Simulation summary

- monoclinic Co1 Mg2 O8 Ta2 [C2/c, No. 15]: r²SCAN+U (remark: the magnetic order is undecided) net magnetic moment μ 0.23 μB/atom
- monoclinic Bi5 Na4 Sn2 [P2/m, No. 10]: r²SCAN+rVV10 cell volume per atom 28.6 Å3/atom
- rhombohedral In2 Te6 Zn3 [R3, No. 146]: r²SCAN+rVV10 r2SCAN phonon thermal conductivity in the a direction at 300 K from Boltzmann transport theory 3.39 W/(m·K), κph(300 K) parallel to b from the Peierls–Boltzmann equation at the r²SCAN level 3.39 W/(m·K), κL along c at 300 K (r2SCAN-BTE) 3.19 W/(m·K), mean free path above which phonons carry half of the heat at 300 K (Boltzmann transport, r²SCAN) 97.3 nm, directionally averaged lattice thermal conductivity κl at 300 K for a monoisotopic composition (Peierls–Boltzmann equation, r2SCAN) 3.36 W/(m·K), τ_4ph⁻¹/τ_tot⁻¹ for heat-carrying modes (r2SCAN-BTE, T = 300 K) 10.2 %
- Mg2Nb2VO8 [C2/c]: r²SCAN+U, with HSE06's ε∞ static εr 14.6
- NaCuTe [P4/nmm]: HSE06+D3 calculated direct band gap 1.97 eV, theoretical density 5.68 g/cm^3, formation energy with respect to competing phases -47 meV per atom
- tetragonal Bi2 O1 Se2 [P4/nmm, No. 129], temperature: 300, carriers: electrons, doping: 19: r²SCAN Fröhlich scattering fraction for electrons in the impurity-free crystal at 300 K 92 %, polar optical phonon scattering rate of electrons in the pure crystal at 300 K 57.4 per ps, conduction-band deformation potential 5.3 eV, AMSET input high-frequency relative permittivity 16.7
- YPSe4 [P-1]: HSE calculated direct band gap 1.84 eV
- orthorhombic Rb1 Sc1 Te3 Zn1 [Cmcm, No. 63]: HSE optical birefringence at a wavelength of 248 nm based on the HSE06 electronic structure 0.496, 248 nm refractive index calculated with the HSE06 hybrid functional 2.48
- Cu2In2SeS3 [C2]: Boltzmann equation in r²SCAN Wigner coherence term as a fraction of the total lattice thermal conductivity at 300 K (r2SCAN, Boltzmann transport) 1.56 %, ratio of the largest to the smallest principal lattice thermal conductivity at 300 K calculated with r2SCAN 1.2, r2SCAN phonon thermal conductivity κph in the direction of poorest heat conduction at 300 K 6.27 W/(m·K), mean fractional phonon linewidth ⟨Γ/ω⟩ at T = 300 K from r²SCAN 2.8 %, κl,avg (300 K, phonon BTE, r2SCAN) 6.85 W/(m·K)
- rhombohedral Y2Fe17 [R-3m], (01-12) surface: r²SCAN surface energy 2.12 J/m2
- ThGeO4 [I41/a]: r²SCAN electronic dielectric constant 4.11, lowest Γ-point optical vibrational wavenumber 112 cm-1, maximum zone-center phonon frequency with LO-TO splitting 803 cm-1, average frequency of the IR-active modes 183 cm-1
- Ba7Cu5 [C2/m]: linear response in r²SCAN electron-phonon coupling strength from r²SCAN with any correction for spin-orbit interaction 0.51
- Hf5Sn2 [Cmcm]: r²SCAN+rVV10 theoretical density 12.10 g/cm^3, formation energy with respect to competing phases 42 meV per atom, E_coh 6.08 eV/atom, N(EF) 0.54 per eV per atom
- tetragonal Ag2 Ge1 Hg1 Te4 [I-42m, No. 121], temperature: 300: Boltzmann equation in the hybrid HSE06 average fractional linewidth Γ/ω at T = 300 K from the HSE06 phonon BTE 5.29 %, ratio of coherences' conductivity κC to total lattice thermal conductivity at 300 K (Boltzmann equation, HSE06) 10.24 %
- tetragonal S2 Sr1 [I4/mcm, No. 140]: r²SCAN bulk modulus 53 GPa
- orthorhombic In2 Ni1 Y1 [Cmcm, No. 63]: r²SCAN formation energy -0.54 eV/atom
- tetragonal Ni2 O4 Sc1 [I41/a, No. 88]: r²SCAN maximum magnetic moment on an individual atom 0.44 Bohr magnetons, magnetisation μ0M 0.00 T, energy change from FM to the most stable non-FM ordering -5 meV per magnetic atom
- orthorhombic Cr1 Ge1 O4 [Cmmm, No. 65]: r²SCAN+U calculated Eg 0.00 eV
- trigonal Ca1 Mg5 P4 [P-3m1, No. 164]: r²SCAN bulk modulus 63 GPa
- hexagonal In1 N1 Ti2 [P63/mmc, No. 194]: r²SCAN+rVV10, with independent particles film extinction coefficient at 365 nm 2.12, film n at 365 nm 2.49
- VO [Pmmn]: r²SCANh formation energy -2.53 eV/atom; vs experimental value: VO (cubic, Fm-3m): formation enthalpy -432 kJ/mol
- orthorhombic Be2 Cd1 Se3 [Cmc21, No. 36], temperature: 300: r²SCAN+rVV10 lattice thermal conductivity along the most conductive direction at 300 K (BTE, r2SCAN) 12.10 W/(m·K), directionally averaged lattice thermal conductivity κl at 300 K for a monoisotopic composition (Peierls–Boltzmann equation, r2SCAN) 11.55 W/(m·K), τ_4ph⁻¹/τ_tot⁻¹ for heat-carrying modes (r2SCAN-BTE, T = 300 K) 8.9 %, mean free path above which phonons carry half of the heat at 300 K (Boltzmann transport, r²SCAN) 360.5 nm, r2SCAN phonon thermal conductivity in the a direction at 300 K from Boltzmann transport theory 9.98 W/(m·K), κph(300 K) parallel to b from the Peierls–Boltzmann equation at the r²SCAN level 11.21 W/(m·K)
- orthorhombic Ag1 B1 Hg2 S4 [Pmn21, No. 31], (120) surface plane: r²SCAN surface energy 0.21 J/m2
- tetragonal In3 Nb1 Ti4 [P4/mmm, No. 123]: r²SCAN cell volume per atom 18.4 Å3/atom